DFT results

When Ge dangling bond with two Ge and one O back bonds near the Ge(001)/HfO₂ interface (0.4 Å into the Ge from interface 2, the lower (001) face of Ge against HfO2, total charge 0, reaction: Ge-H + H′2 → Ge-H′ + HH′) is calculated with HSE06 hybrid DFT (remark: one path at one site in one model; an end point may not be fully relaxed; not checked against measurements), the energy of the final state relative to the neutral passivated site alone and H2 in the gas is 0.63 eV.